r2SCAN meta-GGA gives La2CoIr3P4 [P-4m2] a formation energy of -1.1 eV atom⁻¹.

r2SCAN meta-GGA predicts that Ba2PdAuIn4 [Amm2] has a formation energy of -0.7 eV atom⁻¹.

r2SCAN meta-GGA predicts that Zr2BC [Cmcm] has a formation energy of -0.9 eV atom⁻¹.

r2SCAN meta-GGA gives Ag3Al [I4/mmm] a formation energy of 0.0 eV atom⁻¹.

r2SCAN meta-GGA predicts that CsNa2Gd2(BO3)(PO4)2 [Cmcm] has a formation energy of -2.9 eV atom⁻¹.

r2SCAN meta-GGA predicts that Mo3Ni [Cmmm] has a formation energy of 0.1 eV atom⁻¹.

r2SCAN meta-GGA gives NiHf3S6 [R-3] a formation energy of -1.5 eV atom⁻¹.

r2SCAN meta-GGA predicts that Zr4CoIr [I422] has a formation energy of -0.4 eV atom⁻¹.

r2SCAN meta-GGA predicts that V8MoCr2 [C2/m] has a formation energy of 0.0 eV atom⁻¹.

r2SCAN meta-GGA predicts that Ag2AuSb [P4/mmm] has a formation energy of 0.0 eV atom⁻¹.

r2SCAN+rVV10 gives RbNbBr3Cl3 [R3m] a formation energy of -1.5 eV atom⁻¹.

r2SCAN meta-GGA gives Sr3Cu2Zn4 [C2/m] a formation energy of -0.2 eV atom⁻¹.

r2SCAN+rVV10 gives NaTl2USe4 [P2/m] a formation energy of -1.0 eV atom⁻¹.

r2SCAN meta-GGA predicts that MnPt5Ga [P4/mmm] has a formation energy of -0.5 eV atom⁻¹.

r2SCAN+U predicts that Mn23FeO32 [P-1] has a formation energy of -2.0 eV atom⁻¹.

r2SCAN meta-GGA predicts that Gd2Co3Ge5 [C2/c] has a formation energy of -0.5 eV atom⁻¹.

r2SCAN+rVV10 gives FrZnBi [P-6m2] a formation energy of -0.3 eV atom⁻¹.

r2SCAN+rVV10 predicts that C15H18O7 [P2_1] has a formation energy of -0.4 eV atom⁻¹.

r2SCAN meta-GGA gives CaIrCu [Imma] a formation energy of -0.4 eV atom⁻¹.

r2SCAN meta-GGA predicts that CaEuAuAs [F-43m] has a formation energy of -1.1 eV atom⁻¹.

r2SCAN+U predicts that CsLiUCl5 [C2/c] has a formation energy of -2.2 eV atom⁻¹.

r2SCAN+rVV10 gives K2Au2UTe4 [C2/m] a formation energy of -0.8 eV atom⁻¹.

r2SCAN meta-GGA predicts that Zn4Ga7Al [P-3m1] has a formation energy of 0.1 eV atom⁻¹.

r2SCAN meta-GGA gives VCrB [Pnma] a formation energy of -0.5 eV atom⁻¹.